(010) orthorhombic Na3PN2O6 surface [Imm2, #44], film 10.5 angstroms in thickness by HSE06@PBE -> calculated band gap 4.2 eV